Computed values

According to r²SCAN+rVV10, a single Al adatom at an A-type step on Al(111) with Ta in every other edge site (remark: this method missed its lab check on metal adatoms; a lower site may have been missed; the added element's arrangement is assumed; one such structure, met by chance) has an E$_{ad}$ from the free atom, after surface incorporation or rearrangement of -4.328 eV.